{"compound": "Hf2TaAu", "space_group": "P4/mmm", "system": "(110) surface, 7.1 Å film", "method": "r²SCAN", "⟨dNN⟩ [Å]": 2.842, "slab thickness between the outermost nuclei [Å]": 4.774, "shortest interatomic distance [Å]": 2.761}